Task: estimate the DFT (r2SCAN) result for InHI2 (Immm).
Answer: high-frequency dielectric constant ε∞ 5.24, frequency of the softest optical mode at the Brillouin-zone center 37 cm⁻¹, highest phonon frequency at Γ with the non-analytical term correction 1363 cm⁻¹ and average polar-mode frequency ⟨ω⟩ 47 cm⁻¹

Task: estimate the hybrid DFT (HSE06) result for CaRhH7 (Imm2).
Answer: calculated bandgap energy 3.82 eV

Task: estimate the an independent-particle absorption spectrum (r²SCAN, shifted to HSE06's gap) result for InSnF3 (R3m).
Answer: 589 nm birefringence 0.697, refractive index at a wavelength of 589 nm 2.36 and calculated absorption onset relative to the band gap 0.36 eV

Q: What does r²SCANh give for ScW2C (No. 139)?
A: The density ρ is 12.02 g/cm³.

Task: estimate the DFT (r2SCAN) result for B1 indium(III) nitride.
Answer: density ρ 8.48 g/cm³ and E_coh per atom 3.52 eV/atom
In the lab, InN (P63mc) shows a cohesive energy of 175.2 kcal/mol. In the lab, InN (hexagonal, P63mc) shows a density of 6.88 g/cm³ (298 K).

Q: What does r²SCAN+rVV10 give for LiLuTe2 (No. 166) (remark: without LO-TO splitting)?
A: The highest-frequency Γ mode without LO–TO splitting is 218 cm⁻¹.

Task: estimate the isotropic Eliashberg theory in PBEsol result for K2LiPb6 (No. 164).
Answer: isotropic Eliashberg Tc 0.7 K

Task: estimate the DFT (r2SCAN) result for Ti2TcPt (No. 225).
Answer: E_f -0.81 eV/atom

Q: What does hybrid DFT (HSE06) give for Li6CaMg2O6 (R-3)?
A: The calculated bandgap energy is 6.55 eV.

Q: What does DFT-PBE give for NaCdAs (No. 62)?
A: The E_f is -0.39 eV/atom.

Q: What does DFT-PBEsol give for SrMg2Zn2 (No. 139)?
A: The magnetic moment is 0.00 μB per atom.

Task: estimate the DFT-PBEsol result for YbRu2Si2 (No. 139).
Answer: full-QHA αV/3 at room temperature (PBEsol) 7.2 ppm/°C and fraction of the positive thermal expansion canceled by negative-Grüneisen modes at room temperature (PBEsol) 0.0 %

Q: What does DFT (r2SCAN) give for SrRh6As4 (No. 187)?
A: The solar absorption efficiency of a flat surface is 47 %, the −Re(ε)/Im(ε) at a wavelength of 633 nm is 0.00, the optical reflectance for 633 nm light is 50 %, the visible light transmittance of a film 10 nm thick is 20 %, the polarised reflectance contrast ΔR at 633 nm is 4 points and the average interband ε2 from 800 to 2500 nm is 26.4.

Task: estimate the hybrid DFT (HSE06) result for Tl2ThSnTe4 (No. 12).
Answer: calculated bandgap energy 1.24 eV

Q: What does DFT (r2SCAN) give for Ca3AlN3 (No. 14)?
A: The r2SCAN-calculated ε_inf is 5.28.

Task: estimate the DD-r²SCANH with spin-orbit coupling result for La2TeF4 (R-3m).
Answer: DD-r2SCANH minimum direct gap minus fundamental gap 0.00 eV

Task: estimate the r²SCAN, for one domain at 0 K result for BaNbSbO6 (Pc).
Answer: magnitude of the longitudinal piezoelectric coefficient d33 along c 16.2 pC/N

Task: estimate the DFT (r2SCAN) result for Mg2AuGa3 (P63/mmc).
Answer: atomic volume 17.7 Å³ per atom

Q: What does r²SCAN+rVV10 give for Cs2TeSe2 (Cmc21)?
A: The frequency of the softest optical mode at the Brillouin-zone center is 29 cm⁻¹, the highest phonon frequency at Γ with the non-analytical term correction is 220 cm⁻¹ and the average polar-mode frequency ⟨ω⟩ is 66 cm⁻¹.

Task: estimate the DFT (r2SCAN) result for LiB6C (Amm2).
Answer: density ρ 2.29 g/cm³, energy above the lowest-energy combination of other phases 78 meV atom⁻¹ and E_coh per atom 5.99 eV/atom

Task: estimate the hybrid DFT (HSE06) result for Li2PoO3 (No. 12).
Answer: calculated bandgap energy 2.88 eV

Task: estimate the hybrid DFT (HSE06) result for TlSr2SbO6 (No. 146).
Answer: magnetic moment 0.00 μB per atom

Task: estimate the DFT (r2SCAN) result for sodium hexafluoroyttrate (Na3YF6) (No. 7).
Answer: magnetic moment 0.00 μB per atom

Task: estimate the DFT (r2SCAN) result for lead monoxide (PbO) (No. 72).
Answer: high-frequency dielectric constant ε∞ 5.59, frequency of the lowest-lying optical mode 49 cm⁻¹ and highest phonon frequency at Γ with the non-analytical term correction 535 cm⁻¹

Task: estimate the r²SCAN+rVV10 result for Li3InO3 (No. 162).
Answer: calculated bandgap energy 3.66 eV

Q: What does DFT (r2SCAN) give for Mo3Ir4Sn8 (No. 164)?
A: The solar absorption efficiency of a flat surface is 45 %, the −Re(ε)/Im(ε) at a wavelength of 633 nm is 0.00, the optical reflectance for 633 nm light is 49 %, the visible light transmittance of a film 10 nm thick is 24 %, the polarised reflectance contrast ΔR at 633 nm is 2 points and the second-largest principal plasma energy ħω_p as a fraction of the largest is 1.

Task: estimate the r²SCAN+rVV10 result for ordered Cs0.5Na0.5BeCl3 (No. 15).
Answer: E_f -1.94 eV/atom

Q: What does DFT (r2SCAN) give for CsCl-type LaHg (Pm-3m)?
A: The density ρ is 9.53 g/cm³, the E_coh per atom is 2.78 eV/atom and the N(EF) is 1.06 per eV per atom.

Task: estimate the r²SCAN+rVV10 result for Sr3Sc2O5I2 (No. 65).
Answer: smallest splitting between the lowest and next conduction bands near the conduction band minimum 0.12 eV, smallest separation ΔE_min to the next band for near-edge hole states 0.00 eV, energy of the lowest opposite-spin conduction state above the conduction band minimum 0.00 eV, absolute VBM offset between spin channels 0.00 eV, heavier-carrier mean m* 1.17 m₀ and ⟨m*⟩(heavier carrier)/⟨m*⟩(lighter carrier) 1.38

Task: estimate the DFT (r2SCAN) result for K2NbO3(OH) (Cm).
Answer: calculated bandgap energy 2.15 eV

Q: What does DFT (r2SCAN) give for indium monosulfide (InS) (No. 160)?
A: The calculated bandgap energy is 1.34 eV.
When InS (orthorhombic, Pnnm) is measured, the band gap is 1.9 eV.

Task: estimate the r²SCAN+rVV10 result for Rb2HfSe3 (C2/c).
Answer: atomic volume 33.5 Å³ per atom